MACE-MPA-0 (machine-learned potential) run on rhombohedral ordered PbS0.25Se0.25Te0.5 (space group R3m) finished: frequency of the lowest Γ-point optical mode (negative values denote imaginary frequencies) = 25.58 cm^-1
HSE06 run on orthorhombic AuLaS2 (space group Pmma) finished: shear sound speed (polycrystalline) = 1.975 km s⁻¹, ΘD (elastic) = 223.0 K
PBEsol run on rhombohedral Sn2Pd2AuSb (space group R-3m), keeping the AuIn2Sn2Sb lattice finished: theoretical bandgap = 0.00 eV
r2SCAN run on stannite SnCdAg2Se4 (remark: without LO-TO splitting) finished: highest Γ-point phonon frequency = 227 cm^-1